We ran LDA on tetragonal (P42/nmc) HfO2 with Y on 3.12% of the cation sites and P on 3.12% of the cation sites (stress-free, one quasi-random Hf30YPO64 cell) (remark: the same calculation in r2SCAN+rVV10 missed its lab check) and found that its energy relative to the polar Pca21 phase is -20.4 meV per formula unit.
We ran BEEF-vdW on rev-vdW-DF2 geometries on an ordered monolayer of the carboxylic acid C8H8O2 (R-COOH → RCOO* + ½ H2, R = benzyl) on clean Rh(111) single-crystal surface (4.02 × 10¹⁴ molecules/cm², 2 per cell) (remark: not checked against measurements) and found that its reaction energy per molecule (from the uncoated surface and the gas, negative if favourable) is -0.78 eV and its work function of the uncoated surface is 5.36 eV.
When a Ga vacancy near the interface of Al2SiO5 on GaN(0001) (0.8 Å into the GaN from interface 1, the Ga face, (0001), of GaN against Al2SiO5, at a site bonded to 3 N + 1 O) is calculated with HSE06 (remark: one site in one model; this method missed its lab check), the isotropic N-14 hyperfine coupling of the atom with the most spin (charge state -2) is 37.4 MHz.
We ran HSE06 on r²SCAN geometries on Se-substituted GaP (F-43m, P-site dopant fraction 6.25%, dopant concentration 1.5×10²¹ cm⁻³) (non-SOC calculation, ordered array of neutral impurities, host at its undoped r2SCAN lattice constants) (remark: this method missed its lab check) and found that its computed change in the band gap on doping (between the host-like band edges) is -0.070 eV.
We ran PBEsol with a finer k-mesh on r²SCAN+rVV10 geometries on a shorted capacitor of polar (Pca21) Hf0.5Zr0.5O2 (111) between Pt(111) electrodes (6 cation planes thick, ordered alloy, fcc Pt strained to fit the film, abrupt single-domain model, polarization counted from cubic fluorite, with Si in place of all the outermost cations at its top interface, at the bottom electrode) (remark: the same calculation in r2SCAN+rVV10 missed its lab check; an electrode reconstructed; rough, as the potential in the film isn't linear; includes any change in the interface's bonding) and found that its change in the electron barrier on polarization switching (pointing away from the electrode minus toward it) is -0.21 eV.
When Fe_Ga–Ge_Ga in β-gallium sesquioxide (space group No. 12) (charge +1, spin 5/2, on the Ga site with 4 O at a mean 1.84 Å and the Ga site with 6 O at a mean 2.00 Å, about C1 symmetry, nucleus: O with 2 Ga at 1.84 to 1.95 Å and 1 Fe at 1.93 Å, 1.93 Å from the atom with the most spin) is calculated with r²SCAN on HSE06 geometries, the quadrupole coupling eQVzz/h of ¹⁷O is 4.00 MHz and the net spin on the atom (in its Voronoi cell) is 0.177 electrons.
When the reaction Cu(dmap)2* → Cu(dmap)* + dmap* on Al-terminated θ-CuAl2(001) precovered with 21.9 Cu per nm² (1.83 nm² cell, dmap: 1-dimethylamino-2-propoxide) is calculated with harmonic transition-state theory on optB88-vdW//rev-vdW-DF2 (remark: the same calculation in rev-vdW-DF2 missed its lab check on clean surfaces' barriers; the surface itself rearranges; a bond is so stretched that an adsorbate may be little more than its pieces; the layer has a lower arrangement that the search missed; the saddle has no imaginary mode on a rigid slab; the layer rearranges into a lower form than its reference; the layer is metastable; may be too fast, as any rise to the separated fragments isn't counted), the log10 of the forward rate constant in s⁻¹ (200 °C) is 8.9, the log10 of the forward rate constant in s⁻¹ (300 °C) is 9.5 and the log10 of the forward rate constant in s⁻¹ (400 °C) is 9.9.
When the reaction C2H2* → CHC* + H* on Al/Cu-terminated η2-CuAl(001) (axes b < c < a) is calculated with harmonic transition-state theory on r²SCAN+rVV10//rev-vdW-DF2 (remark: the same calculation in rev-vdW-DF2 missed its lab check on barriers), the log10 of the forward rate constant in s⁻¹ (200 °C) is -2.3, the log10 of the forward rate constant in s⁻¹ (300 °C) is 0.4, the log10 of the forward rate constant in s⁻¹ (400 °C) is 2.3, the log10 of the backward rate constant in s⁻¹ (300 °C, per site at unit coverages) is 6.5 and the log10 of the reaction probability per collision from the gas (300 °C) is 0.0.
We ran transition-state theory on rev-vdW-DF2//r²SCAN+rVV10 on the reaction O-SiH(NMe2)2* + H2O → O-SiH(NMe2)(OH)* + HNMe2 (co-reactant's ligand exchange; following O-H* + SiH(NMe2)3 → O-SiH(NMe2)2* + HNMe2; the grafted Si is bonded to one O of the surface) on hydroxylated α-Al2O3(0001) with 15.3 bridging OH per nm² (in-plane supercell area of 1.37 nm²) (remark: r2SCAN+rVV10 missed its lab check on barriers; a higher saddle may lie on the way) and found that its log10 of the rate constant of crossing the barrier in s⁻¹ (from the adsorbed state, 300 °C) is -3.7 and its log10 of the rate constant of crossing the barrier in s⁻¹ (from the adsorbed state, 400 °C) is -1.4.
We ran RPBE on C on Si's site near Si on Hf's site in Hf2Si (space group I4/mcm) (remark: not checked against measurements) and found that its formation energy relative to that of C's most stable site (extreme Hf-rich limit, where a native defect costs no energy) is 5.70 eV, its formation energy relative to that of C's most stable site (extreme Si-rich limit, where a native defect costs no energy) is 1.96 eV and its formation energy relative to that of C's most stable site (chemical potentials midway between their two extremes) is 2.97 eV.
When initially bare Ag(111), after adsorbing 27.8 F per nm² (0.86 nm² cell) is calculated with RPBE//r²SCAN+rVV10 (remark: a rebuilt layer, which a real surface needn't reach; r2SCAN+rVV10 missed its lab check on level shifts), the work function is 5.50 eV and the change in work function from the unmodified surface is 1.24 eV.
We ran r²SCAN on HSE06 geometries on La_Hf–Zr_Hf in monoclinic hafnium(IV) oxide (charge +2, spin 3/2, about C1 symmetry, nucleus: La with 7 O at 2.34 to 2.42 Å, part of the defect, 4.31 Å from the atom with the most spin) (remark: the isotropic part lacks core polarization) and found that its isotropic ¹³⁹La hyperfine coupling a is 79.1 MHz and its axial ¹³⁹La hyperfine coupling b (A∥ = a + 2b) is -11.0 MHz.
We ran HSE06 on r²SCAN geometries on an O atom (bonded to 4 Zn; 3.10 Å from the defect) at an O vacancy holding one H (charge +1; as H on metal; the missing O was bonded to 1 In and 2 Zn; nearest metals Zn at 1.9 Å, Zn at 2.0 Å, In at 2.3 Å, Zn at 2.8 Å and Zn at 3.1 Å) in amorphous In-Ga-Zn oxide (In:Ga:Zn = 5:1:6) (remark: such values missed their lab check; a learned potential made the glass; includes a lasting rearrangement of the glass) and found that its quadrupole coupling C_Q of ¹⁷O is -2.24 MHz.
When the band of the torsion of CH3 bonded to N (mixed with the antisymmetric Hf-N stretch of N bonded to two C and Hf; rock of CH3 bonded to N; one mode per cell) at the reacting site before the step O-H* + O-Hf(C5H5)(NMe2)2* → (O)2Hf(C5H5)(NMe2)* + HNMe2 (earlier: HfCp(NMe2)3 binds at O-H and loses NMe2 as HNMe2) on amorphous SiO2 with 4.1 OH per nm² (1.5 nm² cell) is calculated with rev-vdW-DF2 (remark: not checked against measurements; one small patch, and a learned potential made the glass), the infrared intensity (per cell, field normal to the surface) is 0.8 km/mol.
We ran rev-vdW-DF2 on SiH2Cl2* dissociation to SiH2Cl* + Cl* on the (111) face of Si-terminated CoSi2 carrying 1.3 ⁱPr-amd per nm² (1.49 nm² cell, iPr-amd: N,N'-diisopropylacetamidinate) (remark: not checked against measurements) and found that its reaction energy (each species adsorbed separately) is -0.91 eV.
We ran HSE06 ΔSCF on r²SCAN geometries on Hf_Zr–V_O in monoclinic zirconium(IV) oxide (space group No. 14) (charge 0, on the O site with 4 Zr at 2.15 to 2.27 Å, atom: O with 1 Hf at 2.11 Å and 3 Zr at 2.15 to 2.32 Å, 2.1 Å from the defect) (remark: such values missed their lab check) and found that its core-level O 1s binding-energy shift (relative to the same site in the perfect crystal) is 0.00 eV and its core-level O 1s binding-energy shift (relative to the mean over O's sites in the perfect crystal) is 0.25 eV.
We ran DD-PBE0 on HSE06 geometries on Zr_Y–H_i in C-type yttrium sesquioxide (charge -1, spin 1/2, on the Y site with 6 O at a mean 2.28 Å, about C1 symmetry, nucleus: O with 1 Zr at 2.15 Å and 3 Y at 2.26 to 2.36 Å, 2.15 Å from the atom with the most spin) and found that its isotropic ¹⁷O hyperfine coupling a is -7.96 MHz, its axial ¹⁷O hyperfine coupling b (A∥ = a + 2b) is -3.94 MHz, its quadrupole coupling eQVzz/h of ¹⁷O is -0.79 MHz and its net spin on the atom (in its Voronoi cell) is 0.060 electrons.
When In_Si–Cr_i in diamond cubic elemental silicon (charge 0, spin 5/2, about C3v symmetry, nucleus: Cr with 9 Si at 2.50 to 2.81 Å and 1 In at 2.64 Å, part of the defect and with the most spin) is calculated with HSE06 (remark: transition-metal guests' couplings missed their lab check; the orbital term is left out, and may be large), the isotropic ⁵³Cr hyperfine coupling a is 17.5 MHz and the axial ⁵³Cr hyperfine coupling b (A∥ = a + 2b) is -0.26 MHz.
When an O atom (bonded to 1 In and 2 Zn at 1.85 to 2.06 Å) in amorphous In-Zn oxide (In:Zn = 1:3) (defect-free, quenched sample 6) is calculated with r²SCAN with semicore states (remark: such values missed their lab check; a learned potential made the glass), the quadrupole coupling C_Q of ¹⁷O is 4.84 MHz.
We ran PBEsol on a lone Au adatom at a square-microfaceted A step on Pt(111) (remark: the same calculation in r2SCAN+rVV10 missed its lab check on metal adatoms) and found that its adsorption energy at the step's foot, from the free atom (negative if bound) is -3.948 eV.
We ran LAK on r²SCAN geometries on an In atom (bonded to 5 O at 2.09 to 2.21 Å) in amorphous InGaZnO_x (In/Ga/Zn molar ratio 2/3/1) (defect-free quenched configuration #7) (remark: such values missed their lab check, which had only other elements; a learned potential made the glass) and found that its quadrupole coupling C_Q of ¹¹⁵In is 262 MHz.
When the band of the Ga-O stretch of O bonded to Ga and Si (mixed with the antisymmetric Si-Cl stretch of Cl bonded to Si; the lower in wavenumber of 2 such; one mode per cell) at the reacting site after the step O-H* + O-Si(SiCl3)Cl2* → (O)2Si(SiCl3)Cl* + HCl (earlier: Si2Cl6 binds at O-H and loses Cl as HCl; SiCl3 = trichlorosilyl) on amorphous InGaZnO4 with 6.9 OH per nm² (1.2 nm² cell) is calculated with rev-vdW-DF2 (remark: such values missed their lab check in r2SCAN+rVV10; one small patch, and a learned potential made the glass; the product may have lower forms), the harmonic wavenumber is 530 cm-1.
We ran PBEsol on r²SCAN geometries on Os on Rh's site in RhAl (space group Pm-3m) (rich limits set by the pure elements or spontaneous vacancies, ignoring other compounds) (remark: not checked against measurements) and found that its solution energy (Rh-rich, Os from bulk Os) is 1.07 eV and its solution energy (Al-rich, Os from bulk Os) is -0.87 eV.
We ran PBEsol on HSE06 geometries on N_O–Ti_In in bixbyite diindium trioxide (charge +3, spin 1/2, on the In site with 6 O at a mean 2.19 Å, about C1 symmetry, nucleus: In with 5 O at 2.11 to 2.18 Å, 2.63 Å from the atom with the most spin) (remark: the isotropic part lacks core polarization) and found that its isotropic ¹¹⁵In hyperfine coupling a is -18.7 MHz and its axial ¹¹⁵In hyperfine coupling b (A∥ = a + 2b) is 7.16 MHz.